Simulation summary

According to one-shot HSE06 on r²SCAN+rVV10 orbitals and geometries, a free-standing (100) film of 2 cation layers cut from antipolar orthorhombic (Pbca) ZrO2 (indexed on a 10.1 × 5.3 × 5.1 Å cell, bare) (remark: this method missed its lab check; the k-mesh can miss a band edge) has an ionization energy (IE) from the bulk VBM to the mean vacuum level of the two faces of 8.05 eV.

At the one-shot HSE06 on r²SCAN+rVV10 orbitals and geometries level, a freestanding (-101)-oriented monoclinic HfO2 (P21/c) thin film with a thickness of 7 cation layers (clean surface) (remark: not checked against measurements; the k-mesh can miss a band edge) shows an ionisation potential averaged over the two faces of 7.66 eV, an electron affinity referenced to the mean vacuum level of the two surfaces of 1.90 eV and a calculated E_gap (counting any surface states) of 5.76 eV.

At the HSE06 on r²SCAN+rVV10 geometries level, a freestanding (001)-oriented monoclinic Hf0.5Zr0.5O2 (P21/c) thin film with a thickness of 6 cation layers (alternating planes of hafnium and zirconium, uptake of 2 HF per 27 Å² cell on each face) (remark: this method missed its lab check; sensitive to the arrangement of H; the k-mesh can miss a band edge) shows a depth of the bulk valence band maximum below the higher of the two surface vacuum levels of 8.80 eV and an E_vac − E_VBM(bulk) on the side with the lower vacuum level of 7.50 eV.